compound  space group  theory  calculated smallest direct gap [eV]  expt.
lithium bismuthate (LiBiO3)  R3c  HSE06@PBE  1.954  LiBiO3 (Pccn): band gap 1.63 eV